DFT results

formula; symmetry; case; theory; result
Ge₃As₄; #215; -; PET-OMat-S (machine-learned potential); "arithmetic mean of the Voigt and Reuss shear moduli 28.13 GPa; Young's modulus (Voigt–Reuss–Hill average) 68.86 GPa; elastic modulus C11 66.91 GPa; elastic modulus C12 28.86 GPa; elastic modulus C44 36.57 GPa; polycrystalline Poisson's ratio ν (Hill average) 0.224"
RuAl₂ intermetallic; #139; -; WC; volume 13.8 A^3/atom
Ba₂CuWO₆ (barium copper tungsten oxide); #225; [110], [001] shear strain component = +2.4%; DFT-PBEsol; "spin polarization near EF -86.37 %; τ 1.942 GPa"
InAlAsSb; Pmm2; +1% biaxial strain in the (001) plane, other dimensions held; DFT-PBE; "mean nearest-neighbor separation 2.631 Å; shortest Al–X distance (X in the first shell) 2.564 Å; maximum first-shell bond length around aluminum 2.691 Å"